GeSi3 (P2/m), -2.4% biaxial strain in the (100) plane by Tersoff (force field) => lowest optical phonon frequency at Γ (imaginary shown as negative) 137.7 cm-1